DFT results

When Cd5S2Se3 [I4/mmm, #139] (-3.6% [001] uniaxial strain, lateral dimensions fixed) is calculated with WC, the density of states within about 0.2 eV of the Fermi energy is 0.238 states/eV per atom, the E_strained − E_unstrained is 14.57 meV/atom and the uniaxial stress σ (positive in tension) is -6.524 GPa. We ran DFT-r2SCAN on Mn4Pt4Ni [I4/mmm] (remark: not the ground state) and found that its density of states within about 0.2 eV of the Fermi energy is 0.762 states/eV per atom, its spin polarisation in the vicinity of the Fermi level is -2.44 % and its maximum site-projected spin moment is 3.749 μB. When Al2Cu2AgNi3 [R3m, #160] (with the lattice vectors of Ni3AgCu2Sn2) is calculated with DFT-HSE06, the density of states within about 0.2 eV of the Fermi energy is 0.414 states/eV per atom. When Cu2ZnSi2 [C2/m] is calculated with r2SCAN-L, the density of states within about 0.2 eV of the Fermi energy is 0.297 states/eV per atom. When monoclinic BiBaO3 [C2/m, #12] (shear strain of +3.6% between the [010] and [100] directions) is calculated with BLYP, the density of states within about 0.2 eV of the Fermi energy is 0.149 states/eV per atom, the E_strained − E_unstrained is 2.656 meV/atom and the shear stress component is 1.183 GPa. We ran DFT-HSE06 on Mo2C [P-31m, #162] and found that its density of states within about 0.2 eV of the Fermi energy is 0.487 states/eV per atom. When NiO2 [Fm-3m, #225] is calculated with r2SCAN+rVV10, the density of states within about 0.2 eV of the Fermi energy is 0.758 states/eV per atom, the Fermi-surface average of vF is 2.671 10⁵ m/s and the relative total energy (P-3m1 phase taken as zero) is 546.1 meV/atom. We ran r2SCAN+rVV10 on PtSnNbTe6 [R3, #146] (under biaxial strain of -2% in the (0001) plane) and found that its density of states within about 0.2 eV of the Fermi energy is 0.509 states/eV per atom, its E_strained − E_unstrained is 6.046 meV/atom and its mean in-plane stress σ∥ (positive = tensile) is -1.486 GPa. When Al3Ti2W [Amm2, #38] (+2.4% [001] uniaxial strain, lateral dimensions fixed) is calculated with SCAN+rVV10, the density of states within about 0.2 eV of the Fermi energy is 0.663 states/eV per atom. When Al4Ba [I4/mmm, #139] (under biaxial strain of +0.75% in the (001) plane) is calculated with PBEsol+D3, the density of states within about 0.2 eV of the Fermi energy is 0.281 states/eV per atom, the E_strained − E_unstrained is 0.838 meV/atom and the mean in-plane stress σ∥ (positive = tensile) is 0.735 GPa. When IrRu6 [R-3m] (on the lattice of IrCo6) is calculated with DFT-r2SCAN, the density of states within about 0.2 eV of the Fermi energy is 0.781 states/eV per atom. We ran DFT-HSE06 on Co7Mo [P-6m2, #187] and found that its density of states within about 0.2 eV of the Fermi energy is 0.451 states/eV per atom, its spin polarisation in the vicinity of the Fermi level is -19.22 % and its maximum site-projected spin moment is 2.070 μB. When Cu3Au-type Ir3Ti (at a pressure of 8 GPa) is calculated with DFT-r2SCAN, the density of states within about 0.2 eV of the Fermi energy is 0.631 states/eV per atom and the Fermi-surface average of vF is 5.050 10⁵ m/s. We ran DFT-PBEsol on A15 Ta and found that its density of states within about 0.2 eV of the Fermi energy is 1.039 states/eV per atom, its Voigt–Reuss–Hill shear modulus is 58.97 GPa, its Young's modulus E in the Hill approximation is 161.5 GPa, its elastic modulus C11 is 297.9 GPa, its elastic modulus C12 is 160.8 GPa and its elastic modulus C44 is 53.33 GPa. Experimentally, Ta (Im-3m) has a shear modulus of 70 GPa. Experimentally, Ta (body-centered cubic, Im-3m) has a Young's modulus of 186 GPa (298 K). We ran DFT-r2SCAN on SnCu8Ge [P422, #89] (+1% [110] uniaxial strain, lateral dimensions fixed) and found that its density of states within about 0.2 eV of the Fermi energy is 0.240 states/eV per atom, its E_strained − E_unstrained is 0.738 meV/atom and its uniaxial stress σ (positive in tension) is 1.714 GPa. When GaW2C [R3m, #160] is calculated with DFT (LDA), the density of states within about 0.2 eV of the Fermi energy is 0.608 states/eV per atom and the Fermi-surface average of vF is 4.582 10⁵ m/s. We ran r2SCAN+rVV10 on Mg3Ni2Y [P6/mmm, #191] and found that its density of states within about 0.2 eV of the Fermi energy is 0.597 states/eV per atom. We ran DFT-r2SCAN on Ga3Pd2Gd [P6/mmm, #191] and found that its density of states within about 0.2 eV of the Fermi energy is 0.358 states/eV per atom, its spin polarisation in the vicinity of the Fermi level is -7.44 % and its maximum site-projected spin moment is 6.833 μB. We ran DFT-HSE06 on Al2Cu3CoHf2 [P3m1, #156] (+1.6% axial strain in the [11-20] direction) and found that its density of states within about 0.2 eV of the Fermi energy is 0.406 states/eV per atom, its E_strained − E_unstrained is 2.202 meV/atom and its uniaxial stress σ (positive in tension) is 3.014 GPa. We ran DFT-HSE06 on CrB3 [R-3m, #166] (with the lattice vectors of WB3) (remark: doubtful: the average over energy may be far from the value at the Fermi level itself, and can even change the other way) and found that its density of states within about 0.2 eV of the Fermi energy is 0.154 states/eV per atom. When AlNi4Ca4 [C2/m, #12] (under biaxial strain of -0.75% in the (010) plane) is calculated with HISS, the density of states within about 0.2 eV of the Fermi energy is 0.351 states/eV per atom, the E_strained − E_unstrained is 0.819 meV/atom and the mean in-plane stress σ∥ (positive = tensile) is -0.812 GPa. We ran rev-vdW-DF2 on Ga2PN [Amm2] and found that its density of states within about 0.2 eV of the Fermi energy is 0.030 states/eV per atom. We ran SOGGA on NbTa2Ti3Ge4 [Amm2, #38] (under biaxial strain of -1% in the (001) plane) and found that its density of states within about 0.2 eV of the Fermi energy is 0.346 states/eV per atom. We ran DFT-r2SCAN on CoFeMn2C4 [I-4, #82] (-3.6% [001] uniaxial strain, lateral dimensions fixed) and found that its density of states within about 0.2 eV of the Fermi energy is 0.480 states/eV per atom, its spin polarisation in the vicinity of the Fermi level is -13.28 % and its maximum site-projected spin moment is 1.205 μB.